Calculated properties

Formula; Symmetry; Case; Theory; Result; experimental value
Cu2HgGeTe3Se; Cm; -; r²SCAN+rVV10; mean atomic volume 26.8 Å³/atom; -
Ruddlesden-Popper Mn2Sr3O7; -; -; r2SCAN; "elongation of the equilibrium crystal shape 1; degree of flatness of the equilibrium particle shape 1.72; proportion of the equilibrium particle surface occupied by the dominant facet type 47 %; formation energy E_f of 5 nm NPs -2.605 eV per atom; area fraction of {001} facets in the Wulff shape 47.1 %"; -
Th6Mn23-type Co23Hf6; -; -; r2SCAN; mean atomic volume 12.8 Å³/atom; -
Ag2HgGeTeSe3; Cm; -; HSE06; theoretical min. direct gap 0.39 eV; -
orthorhombic Cd5Au3Sr2; #36; -; r²SCAN+rVV10; "crystallographic density Dx 9.32 g/cc; energy relative to competing phases 31 meV atom⁻¹; cohesive energy 2.65 eV per atom; DOS at EF 0.45 per eV per atom"; -
orthorhombic TaAlSr4O8; #65; -; r2SCAN; mean atomic volume 13.5 Å³/atom; -
ScMgMo; P4/nmm; -; r2SCAN; "crystallographic density Dx 4.50 g/cc; energy relative to competing phases -3 meV atom⁻¹; cohesive energy 3.82 eV per atom; DOS at EF 0.65 per eV per atom"; -
GdTh5; Cmmm; (001) surface; r2SCAN; surface energy γ 1.12 J m⁻²; -
monoclinic Sc5AsS4; #12; -; r²SCAN+rVV10; "crystallographic density Dx 3.93 g/cc; energy relative to competing phases 12 meV atom⁻¹; cohesive energy 5.68 eV per atom; DOS at EF 0.47 per eV per atom"; -
monoclinic GaTe; C2/m; -; r²SCAN+rVV10; formation energy from the elements -0.41 eV per atom; formation enthalpy = -78.8 kJ/mol (298 K, calorimetry)
triclinic SnHgAg2TeSe3; #1; -; r²SCAN+rVV10; "shear modulus G 11 GPa; E-modulus 30 GPa"; -
tetragonal ZnFeMn6N2; #123; -; r2SCAN; formation energy from the elements -0.32 eV per atom; -
tetragonal BeCd3Te4; #121; -; HSE06; "theoretical min. direct gap 2.04 eV; theoretical band gap with SOC 1.74 eV"; -
As16S17; P2; -; G0W0 with spin-orbit coupling; theoretical energy band gap 2.89 eV; -
tetragonal AgCu8 (110); #139; -; r2SCAN; surface energy γ 1.51 J m⁻²; -
triclinic Hf3Sc4O12; #2; -; r2SCAN; formation energy from the elements -3.84 eV per atom; -